Simulation summary

formula; symmetry; system; functional; remark; result
corundum (Al2O3); -; interstitial Ru atom, charge +1, spin 1/2, about Ci symmetry, nucleus: Al with 6 O at 1.81 to 2.13 Å and 1 Ru at 2.24 Å, 2.24 Å from the atom with the most spin, mean of 2 alike; PBEsol on HSE06 geometries; -; "quadrupole coupling eQVzz/h of ²⁷Al -7.96 MHz; net spin on the atom (in its Voronoi cell) -0.001 electrons"
rutile cell of 16 TiO2 formula units with 1 Ti replaced with Pb and 2 H inserted interstitially; -; most stable arrangement identified, P1 cell fully relaxed at 0 GPa; HSE06 on r2SCAN+rVV10 geometries; "not checked against measurements; the rutile cell can't hold a distortion that may lower it"; computed band gap 1.84 eV
c-In2O3; -; Cd-on-In substitution, charge 0, spin 1/2, on the In site with 6 O at a mean 2.19 Å, about C2 symmetry, nucleus: Cd with 6 O at 2.14 to 2.35 Å, part of the defect, 2.14 Å from the atom with the most spin; DD-PBE0 on HSE06 geometries; -; net spin on the atom (in its Voronoi cell) 0.091 electrons
CdSe; F-43m; fully relaxed (111)[11-2] shear deformation; DFT (r2SCAN); -; lowest phonon frequency (over a small supercell's wavevectors without the translations, negative if imaginary, at 42% shear strain) 0.58 THz
amorphous ternary oxide containing indium and gallium in a mole ratio of 1 to 2; -; "Ga atom (bonded to 5 O; 3.35 Å from the defect) at an O vacancy (charge +2; the missing O was bonded to 1 In and 2 Ga; nearest metals Ga at 2.1 Å, Ga at 2.2 Å, In at 2.9 Å, In at 3.3 Å and Ga at 3.4 Å)"; HSE06 on r2SCAN geometries; "such values missed their lab check; a learned potential made the glass"; quadrupole coupling C_Q of ⁷¹Ga -30.1 MHz
perovskite-phase BaZrO3 with 2 yttrium substituted for zirconium and 1 oxygen vacancy for every 8 formula units; -; minimum-energy configuration among those tried, full stress relaxation, space group 25, pseudocubic axes a ≤ b ≤ c; r2SCAN+rVV10; "not checked against measurements; the cell is polar, so this may be a frozen ferroelectric's response; includes local shifts around the defects"; ionic polarization from formal charges 2.2 μC/cm²
t-PbTiO3(001) (space group P4mm) between Ni-terminated NiAl(001) electrodes in short circuit; -; 16 cation planes, TiO2/PbO terminated (bottom/top), CsCl-type NiAl electrodes strained to the film, abrupt monodomain model, P pointing toward the top interface; HSE06 band edges on the r2SCAN+rVV10 line-up; this method missed its lab check; "electron barrier (interface that the polarization points away from) 1.50 eV; electron barrier (interface that the polarization points toward) 0.93 eV; hole barrier (interface that the polarization points away from) 1.43 eV; hole barrier (interface that the polarization points toward) 1.99 eV"
an O vacancy near the interface of SiO2 on the polar faces of 4H-SiC; -; 5.2 Å into the amorphous SiO2 from interface 1, the Si face, (0001), of 4H-SiC against SiO2, total charge 0, reaction: Si-Si + a free H atom → Si• + H-Si, or a bridge of H; HISS; "one path at one site in one model; not checked against measurements"; reaction energy (final less initial state) -2.15 eV